Computed values

Crystal	Space group	Method	Remark	Formation energy referenced to the I41/amd phases of BaAg2O2 and BaCu2O2 [meV per atom]
BaCuAgO2	C2/c	WC	doubtful: it includes the strain energy of another functional's geometry	-8.504